DFT results

(100)-oriented Si0.5Ge0.5 with a 2×1 surface whose dimer atoms each carry one H, etch step (*Ge)2(*SiH)Ge• + CCl4(g) → (*Ge)2(*SiH)GeCl + CCl3(g) (the dangling bond taking Cl from CCl4), 1.22 nm² cell / HSE06-D3(BJ)//r²SCAN+rVV10 (remark: its k-points omit Γ, so the gap may be too wide; one random arrangement of the alloy) / computed initial thin-slab band gap including surface states 1.24 eV / highest occupied level of the slab relative to the vacuum level before reaction -5.15 eV / slab conduction band minimum (CBM) including surface states, relative to vacuum, before reaction -3.92 eV / computed thin-slab bandgap (transition state, surface states included) 1.05 eV / computed HOMO–LUMO gap of the thin slab after the step (including surface states, any gaseous product removed) 2.05 eV / vacuum-aligned highest occupied level of the product slab, free of gaseous products -5.60 eV
a-SiO2 surface with OH coverage of 4.1 nm⁻², etch step (*O)3SiF + CF4(g) → (*O)2SiF2 + *OCF3 (CF4 breaking the Si-O back bond), at the Si that starts bonded to F at 1.58, O at 1.60, O at 1.61 and O at 1.63 Å, whose 1.63 Å bond breaks, 1.45 nm² cell / r²SCAN+rVV10 (remark: one patch of a glass that a learned potential made; one site of one small amorphous model; the reference surface relaxed to a lower form; the surface is metastable, as it has a lower form) / computed initial thin-slab band gap including surface states 6.22 eV / computed thin-slab bandgap (transition state, surface states included) 1.86 eV / computed electronic band gap of the product-adsorbed thin slab, with surface states included 6.22 eV
bare a-Al2O3, etch step CF4(g) → CF3 (on 1 Al and 1 O) + F (on 1 Al) (CF4 breaking its C-F bond), 1.11 nm² cell / HSE06-D3(BJ)//r²SCAN+rVV10 (remark: one patch of a glass that a learned potential made) / computed initial thin-slab band gap including surface states 5.36 eV / highest occupied level of the slab relative to the vacuum level before reaction -8.05 eV / slab conduction band minimum (CBM) including surface states, relative to vacuum, before reaction -2.69 eV / computed thin-slab bandgap (transition state, surface states included) 3.23 eV / computed electronic band gap of the product-adsorbed thin slab, with surface states included 5.51 eV